DFT results

formula; space group; theory; result
ScWB2; P2/c, monoclinic; r2SCAN meta-GGA; "smallest boron–boron separation d_min 1.83 angstrom; W–B nearest-neighbor distance 2.32 angstrom; Sc–B nearest-neighbor distance 2.38 angstrom"
ZrPd7Ge2; I4/mmm, tetragonal; r2SCAN meta-GGA; "volume-normalized absorption cross section of a small nanosphere in water (400–700 nm) 12 μm²/μm³; volume-normalized absorption cross section of a small nanosphere in water (700–1350 nm) 3.8 μm²/μm³"
Cs2WBr6 (cesium hexabromotungstate(IV)); Fm-3m, cubic; r2SCAN+U+rVV10; W-projected spin moment magnitude from a calculation with spin-orbit coupling 1.38 Bohr magnetons
YAu6In; Pmm2, orthorhombic; r2SCAN meta-GGA; "imaginary part of the dielectric constant due to interband transitions at 0.5 eV 63; imaginary part of the dielectric constant due to interband transitions at 0.75 eV 67; imaginary part of the dielectric constant due to interband transitions at 1 eV 51; imaginary part of the dielectric constant due to interband transitions at 1.25 eV 39; imaginary part of the dielectric constant due to interband transitions at 1.5 eV 31; imaginary part of the dielectric constant due to interband transitions at 2 eV 17"
TlHgMnCl5; C2/c, monoclinic; HSE06 hybrid DFT; max. abs. magnetic moment per Mn atom (within atomic spheres) 4.33 Bohr magnetons
CsTl3(SeO3)2; P-3, trigonal; r2SCAN meta-GGA; formation enthalpy -1.04 eV atom⁻¹
VRhSb; F-43m, cubic; r2SCAN meta-GGA; B0 144 GPa
Sc6PSe5; C2/m, monoclinic; r2SCAN meta-GGA; formation enthalpy -1.85 eV atom⁻¹